HSE06 on r2SCAN+rVV10 geometries gives a slab model of the orthorhombic Pbcn ZrO2 (101) surface (free-standing, 5 cation layers) (bare slab, Miller indices for a 5.0 × 5.6 × 5.2 Å cell) (remark: not checked against measurements; the Pbcn crystal isn't quite a minimum; it may have no barrier to the lower form; only metastable) a γ_surf (mean of both faces) of 1.51 J/m² and an absolute difference in E_vac between the top and bottom surfaces of 0.41 eV.

one-shot HSE06 on r2SCAN+rVV10 orbitals and geometries gives a free-standing (111) film of 5 cation layers cut from non-polar orthorhombic (Pbcn) Hf0.5Zr0.5O2 (indexed on a 4.9 × 5.7 × 5.2 Å cell, Hf and Zr in alternate planes, with 1 HF taken up on each face per 48 Å² cell) (remark: not checked against measurements; it may have no barrier to the lower form; only metastable) a γ_surf (mean of both faces, relative to the crystal and free HF at 0 K) of 0.51 J/m² and a total energy referenced to the bulk monoclinic (P21/c) crystal and isolated HF molecules at T = 0 K of 236.3 meV per cation.

r2SCAN on r2SCAN+rVV10 geometries predicts that free-standing SnO2 in the rutile structure (P42/mnm, (101) slab, thickness = 3 cation layers) (without adsorbed species) (remark: not checked against measurements) has a γ_surf (mean of both faces) of 1.74 J/m², a total energy referenced to the bulk rutile structure (space group P42/mnm) of 981.4 meV per cation and an absolute difference in E_vac between the top and bottom surfaces of 0.00 eV.

PBEsol on r2SCAN+rVV10 geometries predicts that a slab model of the orthorhombic Pbcn HfO2 (111) surface (free-standing, 5 cation layers) (indexed with a = 4.9 Å, b = 5.7 Å, c = 5.2 Å, clean slab biaxially strained by -3%) (remark: not checked against measurements; it may have no barrier to the lower form; only metastable) has a γ_surf (mean of both faces, relative to the equally strained crystal) of 1.25 J/m², an energy with respect to strain-free monoclinic bulk (P21/c) of 547.9 meV per cation and an absolute difference in E_vac between the top and bottom surfaces of 0.67 eV.